DFT results

| Crystal | Case | Functional | Si-O separation at the saddle point (bond formed in the reaction) [angstrom] | O-H separation at the saddle point (bond formed in the reaction) [angstrom] | Interatomic O-H distance in the activated complex (bond cleaved by the reaction) [angstrom] | Interatomic Si-O distance in the activated complex (bond cleaved by the reaction) [angstrom] | Lower bound on the imaginary frequency of the transition state [cm^-1] |
|---|---|---|---|---|---|---|---|
| α-quartz SiO2(0001) with 9.7 geminal silanols per nm² | etch step (*O)2Si(OH)2 + H2O(g) → (*O)Si(OH)3 + *OH (H2O breaking the Si-O back bond), 1.44 nm² cell | r²SCAN+rVV10 | 1.74 | 1.42 | 1.07 | 2.17 | 481 |